{"compound": "ordered In0.2Ga0.4Al0.4P", "space_group": "Imm2", "method": "DFT (LDA)", "direction-averaged hole mass mh (harmonic mean) [m_e]": 0.256, "isotropic shear modulus μ (Hill approximation) [GPa]": 46.37, "E_Hill [GPa]": 117.8, "Poisson's ratio (Voigt–Reuss–Hill average)": 0.270, "empirical Vickers hardness estimate [GPa]": 7.001}
{"compound": "ScInO3", "space_group": "R3c", "method": "DFT-PBE", "unit-cell edge length a [Å]": 5.454, "unit cell dimension c [Å]": 14.60, "density [g cm⁻³]": 5.505, "average distance from each atom to its closest neighbor [Å]": 2.090, "mean nearest-neighbour (NN) distance of scandium for a coordination number of 6 [Å]": 2.147}
{"compound": "ordered Sn0.2Ge0.8Se0.4Te0.6(010) surface", "space_group": "Cm", "system": "4.1 Å thick layer", "method": "DFT (LDA)", "remark": "doubtful: it includes the strain energy of another functional's geometry", "specific surface energy [J/m2]": 0.35}
{"compound": "Nb5SiC6", "space_group": "P31m", "method": "DFT-PBE", "mean atomic volume [Å³ per atom]": 12.7}
{"compound": "rutile WO2(100) surface", "space_group": "P42/mnm", "system": "9.9 Å thick layer", "method": "BLYP", "work function Φ [eV]": 5.66, "observed": "WO2 (P21/c): work function = 4.95 eV"}
{"compound": "VW2CN2", "space_group": "Amm2", "system": "(010) surface, 7.1 Å film", "method": "r²SCAN+rVV10", "work function Φ [eV]": 4.66}
{"compound": "ordered Sn0.5Si0.5C", "space_group": "P-4m2", "method": "HSE06@PBE", "computed largest energy gap near the Fermi level [eV]": 1.883, "computed energy of the lowest unoccupied state relative to the highest occupied state [eV]": 1.883}
{"compound": "WMoS4", "space_group": "P-6m2", "system": "neutral Mo vacancy, under +2% of biaxial strain in the (0001) plane, 24-atom cell, from the pure elements", "method": "SevenNet-0+D3(BJ) (machine-learned potential)", "E_f [eV]": 5.73}
{"compound": "ordered PtS0.75Se0.75Te0.5", "space_group": "Pm", "system": "neutral Se vacancy (V_Se) (site 3 of 3), 24-atom supercell, referenced to the pure elements", "method": "r²SCAN+rVV10", "remark": "doubtful: it includes the strain energy of another functional's geometry", "E_f [eV]": 1.56}
{"compound": "InGa2As3(11-20) surface", "space_group": "P3m1", "system": "4.1 Å thick layer", "method": "optB88-vdW", "remark": "doubtful: it includes the strain energy of another functional's geometry", "specific surface energy [J/m2]": 0.54}
{"compound": "Cd2HgS2Te(11-20) surface", "space_group": "P3m1", "system": "4.3 Å thick layer", "method": "SCAN", "conduction band minimum below the vacuum level [eV]": 3.88}
{"compound": "Sn2PbMg3Se6", "space_group": "C2/m", "method": "DFT-PBE", "mean nearest-neighbour (NN) distance of lead for a coordination number of 6 [Å]": 3.069, "mean nearest-neighbour (NN) distance of tin for a coordination number of 6 [Å]": 3.037}
{"compound": "Nb4W8TaMo", "space_group": "Amm2", "method": "PET-OMat-S (machine-learned potential)", "isotropic shear modulus μ (Hill approximation) [GPa]": 88.57, "E_Hill [GPa]": 237.2, "largest normal-mode wavenumber at the simulation cell's Brillouin-zone center [cm⁻¹]": 276.6, "enthalpy of mixing ΔH_mix from the Fmm2 end members Nb2W4Mo and Nb2W4Ta [meV per atom]": -15.46, "Poisson's ratio (Voigt–Reuss–Hill average)": 0.339, "longitudinal acoustic velocity (polycrystalline average) [km/s]": 4.931}
{"compound": "CoCuAl2(010) surface", "space_group": "Pmc21", "system": "10.2 Å thick layer", "method": "DFT-PBE", "density of electronic states g(E) within roughly 0.2 eV on either side of the Fermi level [states/eV per atom]": 0.599}
{"compound": "lonsdaleite (C)", "system": "(10-10) surface plane, H-passivated thin film, t = 17.4 Å", "method": "DFT-PBE", "slab thickness between the outermost non-H nuclei [Å]": 15.90, "d_min (non-H atoms only) [Å]": 1.533}
{"compound": "ordered W0.2Mo0.8C", "space_group": "Amm2", "system": "neutral W-on-Mo antisite defect (W_Mo) (site 2 of 2), 30-atom supercell, referenced to the pure elements", "method": "DFT-PBEsol", "E_f [eV]": -0.04}